Computed values

tetragonal LaNiPO (P4/nmm) was studied in r2SCAN meta-GGA, where its width of the energy range where the principal components of Re ε differ in sign equals 0.94 eV and its absorptive part ε_2 of the interband dielectric function averaged from 800 to 2500 nm equals 1.3.